Formula  Symmetry  System  Functional  Result  observed
CsTlO2  R-3m  -  r2SCAN  unit-cell edge length a 3.551 Å; unit cell dimension c 20.12 Å; D_calc 8.373 g/cc; mean nearest-neighbour distance 2.515 Å; Tl–neighbour distance averaged over the 6 closest atoms 2.350 Å  a = 3.39, c = 20.8 Å (α-NaFeO2 type)
TiPtCu2  P4/mmm  -  PBEsol  DOS near EF (about ±0.2 eV) 1.308 states/eV per atom; mean carrier speed at the Fermi energy 2.315 10⁵ m/s; Voigt–Reuss–Hill shear modulus 36.18 GPa; E_VRH 101.9 GPa; single-crystal elastic constant C11 225.3 GPa; single-crystal elastic constant C12 198.4 GPa  -
Pt  -  -  r2SCAN  λe-ph 0.676; electron mean free path at 300 K 5.131 nm  electron–phonon coupling constant = 0.6 (empirical, from tunnelling, Tc and specific heat)
CaZr2TeO8  Cmmm  -  SevenNet-l3i5+D3(BJ) (machine-learned potential)  lowest ω_opt(Γ) (< 0 if imaginary) 91.75 1/cm  -
CdZnSeTe  I212121  at 8 GPa  HSE06  calculated bandgap energy 1.88 eV  -
NaBiOTe  P4/nmm  -  HISS+SOC  calculated lowest direct band-gap energy E_dir 0.971 eV; mh* (harmonic average over directions) 0.482 m_e  -
LaY2NC2  P-3m1  +2% biaxial strain in the (0001) plane  r2SCAN  calculated bandgap energy 0.00 eV  -
laitakarite (Bi4Se3)  R-3m  -  LAK  calculated bandgap energy 0.00 eV  -